Computed values

* delafossite CoO<sub>2</sub>Pt, (11-20) slab, film 4.2 angstroms in thickness: PET-OMat-S (machine-learned potential) E<sub>surf</sub> 1.40 J m⁻²
* GeO<sub>4</sub>Si [#109], (110) slab, film 4.3 angstroms in thickness: LDA (remark: doubtful: it includes the strain energy of another functional's geometry) E<sub>surf</sub> 1.40 J m⁻²